Formula, Symmetry, System, Functional, Remark, Result
Mg4ZnS4Se, Cm, -, PBEsol, -, volume per atom 22.5 Å^3/atom
nickel diselenite, C2/c, "gallium incorporated on the nickel sublattice, 1 in 4", PBEsol+DMFT, -, largest local d moment surviving at long times in the paramagnet 1.895 μ_B; largest equal-time local magnetic moment of any d shell 1.928 μ_B
Ti2Ta2Ru3Cu, R3m, -, r²SCAN, -, lattice parameter a 4.391 Å; lattice constant c 21.58 Å; ρ_calc 11.40 g/cm³; mean NN distance 2.679 Å; shortest nearest-neighbor distance 2.667 Å
In3GaAs2Sb2, C2/m, "(100) surface, 20.1 Å film", r2SCAN-L, -, electronic density of states near the Fermi level (within about 0.2 eV) 0.517 states/eV per atom
CaOCl, -, "neutral chlorine vacancy in a sheet, 24-atom cell", PBEsol, -, total magnetic moment per cell 1 μ_B; largest on-site spin moment 0.464 μ_B
Fe2Pt3Ni3, F222, "neutral platinum vacancy (next to 4 Fe, 6 Ni and 2 Pt), 32-atom cell", HSE06, "doubtful: the cells may be in different spin or electronic states, so their differences needn't come from the stated change", electronic density of states near the Fermi level (within about 0.4 eV) 0.236 states/eV per atom; spin polarisation near the Fermi level -19.27 %; total magnetic moment per cell 44.04 μ_B
Ti3Ir2NiIn2Al, Amm2, -, r2SCAN+rVV10, -, electronic density of states near the Fermi level (within about 0.2 eV) 0.267 states/eV per atom
rubidium copper trichloride, I4/mmm, "neutral rubidium vacancy, 40-atom cell", r2SCAN+D4, -, total magnetic moment per cell 1 μ_B
LaRhGeO, P4/nmm, -, MACE-MPA-0 (machine-learned potential), -, bulk modulus 108 GPa
ZrTaIr2, P4/mmm, "(110) surface plane, 8.4 Å film", HSE06, -, calculated band-gap energy 0.00 eV
Cs2VCl4Br2, I4/mmm, "(101) surface plane, 11.9 Å film", HSE12s, -, ionization potential (IP) 7.12 eV
RbLiCl2, Cmcm, "Se substituting for Cl (4-fold site), 1 in 24", r²SCAN, -, energy of substitution 3.21 eV